Computed values

Crystal, Space group, System, Method, Result
wurtzite zinc polonide, -, -, HSE06, calculated direct band gap 0.460 eV
RbAsH6, Pmmm, under 2.5 GPa pressure, optB88-vdW, volume per atom 12.6 Å³ per atom
δ3-molybdenum mononitride, -, -, PBEsol, density of states within about 0.4 eV of the Fermi energy 0.407 states/eV per atom
SrCa4Ag5, P4/mmm, -, BLYP, density of states within about 0.2 eV of the Fermi energy 0.738 states/eV per atom
Pt5Au3, R-3m, -, SevenNet-0 (machine-learned potential), wavenumber of the lowest-lying optical phonon at the Brillouin zone centre (negative if imaginary) 31.53 cm⁻¹
Sc5Ga3N8, P2/m, -, vdW-DF-cx, calculated direct band gap 0.999 eV
CuScTe2, I-42d, -, r2SCAN, volume per atom 30.4 Å³ per atom
Cd2HgS3, P3m1, -, r2SCAN, lattice parameter along the a axis 4.176 Å; unit-cell edge length c 10.21 Å; calculated density 5.620 g/cm^3; mean nearest-neighbour (NN) spacing 2.552 Å